Calculated properties

According to TASK, O on N's site with added H near the interface of Si3N4 on the polar faces of GaN (d = 6.0 Å into GaN, interface 2: N-polar GaN(000-1)/Si3N4) (remark: one site in one model; the same calculation in HSE06 missed its lab check) has a transition level above valence band of GaN (+2/0) of 2.13 eV.

According to HISS, near-interface N vacancy in Al2SiO5/GaN(0001) (GaN (0001) Ga-face against Al2SiO5, interface 1, 1.5 Å into GaN, site bonded to 4 Ga) (remark: one site in one model; one charge is only metastable; a charge may be bound only by the small cell; the same calculation in HSE06 missed its lab check) has a transition level above valence band of GaN (-1/-2) of 5.05 eV and a transition level above valence band of GaN (-2/-3) of 4.82 eV.